Simulation summary

Within optPBE-vdW, Ba3NP [P6_3/mmc] is found to have a computed direct gap Eg,dir of 0.854 eV.
LiZnPS4 [I-4] was studied in HSE06, where its computed direct gap Eg,dir equals 4.349 eV.
Within evGW@r²SCAN, InGaSTe2 [Cc] is found to have a computed direct gap Eg,dir of 2.599 eV.
Within HSE06, Cu2In4BiSbTe4 [C222] is found to have a computed direct gap Eg,dir of 0.321 eV.